an isolated Fe⁰–Te⁰ atom pair (lowest-energy electronic solution found, vs. two non-interacting atoms) was studied in scalar-relativistic LDA (remark: not checked against measurements), where its interaction energy (1.3 Å apart) equals 39.31 eV, its interaction energy (1.4 Å apart) equals 24.17 eV, its interaction energy (1.5 Å apart) equals 13.96 eV, its interaction energy (1.6 Å apart) equals 7.235 eV, its interaction energy (1.8 Å apart) equals -0.225 eV and its interaction energy (2 Å apart) equals -3.148 eV.